r2SCAN predicts that Li2SrSiS4 (I-42m) has a total (electronic + ionic) dielectric constant of 8.8.

PBEsol gives La2SeSn (P4/mmm, tetragonal) a formation energy of -1.38 eV/atom.

PBEsol gives Co5Fe (P-62m, hexagonal) a net magnetization of 1.70 μ_B/atom.

r2SCAN predicts that HfPtRu4 (F-43m, cubic) (in the HfCo4Pt lattice) (remark: without LO-TO splitting) has a highest optical phonon frequency at Γ of 460 cm-1.